Formula; Symmetry; Functional; Mean atomic volume [Å^3/atom]
boron monosulfide (BS); Fmm2; HSE06+D3; 13.7
Cu2Sc2C; R-3m; r²SCAN; 15.3
Mo2Ta3; R-3m; SevenNet-0 (machine-learned potential); 17.2
IrCu7; P4/mmm; r2SCAN+SOC; 11.9
Pb2SiGe5; Cm; PET-OMAD-S (machine-learned potential); 26.5
MoW2; Cmmm; r2SCAN+D3(BJ); 15.6
Lu4Se3O4; Amm2; HSE; 17.2
Cd4ZnBeSe6; Cm; r²SCAN; 25.4
ordered Ba0.5Ca0.5Se0.5S0.5; P1; LDA; 27.6
InGa2As3; P3m1; GGA-PBEsol; 24.5
GaAgSc; Cmcm; r2SCAN+rVV10; 18.2
chalcopyrite ZnSnP2; I-42d; GGA-PBEsol; 22.3